| formula | space group | case | method | remark | result |
|---|---|---|---|---|---|
| CdZnS2 | P3m1 | - | HSE06@PBE | - | calculated smallest direct gap 2.348 eV |
| Ge3Si | R-3m | Al substituting for Si, 1 in 8 | PBEsol | doubtful: it includes the strain energy of another functional's geometry | substitution energy 0.47 eV |
| MoFePt2 | P4/mmm | (110) surface, 7.7 Å film | PBEsol | - | density of states within about 0.2 eV of the Fermi level 0.882 states/eV per atom; largest spin moment on one atom 3.011 μB |
| AlBN2 | Cm | (010) surface, 5.4 Å film | HSE06@PBE | - | electron affinity 2.61 eV |
| PtAu | R$\bar{3}$m, #166 | - | EAM (force field) | - | volume 16.0 Å³ per atom |
| WGeSi | I4mm | (110) surface, 6.9 Å film | PBEsol | - | surface energy 2.21 J/m² |
| Ta3Nb | Fm-3m | - | PBEsol | - | volume 17.6 Å³ per atom |
| YSc$_{2}$In$_{3}$N$_{6}$ | Cm, #8 | neutral vacant In site (VIn) (site 2 of 3), 24-atom supercell | r2SCAN+rVV10 | - | largest spin moment on one atom 0.354 μB |